Task: estimate the HSE06 result for Ga3Al2N2P3 in I-4m2.
Answer: theoretical band gap E_g 0.82 eV

Q: What does AM05 give for BaSrHg4 in F-43m?
A: The theoretical band gap E_g is 0.00 eV.

Q: What does optPBE-vdW give for a (11-20) film of KIrF6 (about 8 Å thick (on the ordered crystal's own axes))?
A: The theoretical band gap E_g is 0.00 eV.

Task: estimate the PBEsol+DMFT result for the (001) V6W5Mo surface in Immm (thickness t = 6.4 Å).
Answer: theoretical band gap E_g 0.00 eV

Q: What does HSE06 give for Zn3CdSi4As8 in C2?
A: The theoretical band gap E_g is 1.76 eV.

Q: What does HSE06 give for Rb2AgVSe4 in Fddd?
A: The theoretical band gap E_g is 2.00 eV.

Task: estimate the r²SCAN result for the (10-10) Zr3NiCu2Al3 surface in P-62m (thickness t = 5.6 Å).
Answer: theoretical band gap E_g 0.00 eV

In the lab, TeO2 (amorphous) shows an optical gap of 3.37 eV.
Q: What does GW (G0W0@r2SCAN) give for tellurium dioxide in Pmc2_1?
A: The theoretical band gap E_g is 4.60 eV.

Q: What does r2SCAN+rVV10 give for a nanosheet of HfZrS3Se in C2/m (5-layer-thick film)?
A: The theoretical band gap E_g is 1.06 eV.

Task: estimate the HSE06 result for the (100) uranium borocarbide surface in Cmcm (thickness t = 3.6 Å).
Answer: theoretical band gap E_g 0.00 eV

Task: estimate the r2SCAN+SOC result for La2AsTe in R-3m.
Answer: theoretical band gap E_g 0.00 eV

Task: estimate the HSE06 result for the (100) TiCoGe surface in Pnma (thickness t = 6.1 Å) (remark: doubtful).
Answer: theoretical band gap E_g 0.21 eV

Task: estimate the HSE06 result for the (11-20) BaCdOPo surface in P6_3mc (thickness t = 4.5 Å).
Answer: theoretical band gap E_g 2.79 eV

Task: estimate the HSE12s result for SrCuSi2 in P2_1/m.
Answer: theoretical band gap E_g 0.00 eV

Task: estimate the PBEsol result for Ca4Pd4As3P in Fmm2.
Answer: theoretical band gap E_g 0.00 eV

Q: What does LDA give for the (11-20) Ru2RhCoAl4 surface in R3m (thickness t = 6.2 Å)?
A: The theoretical band gap E_g is 0.00 eV.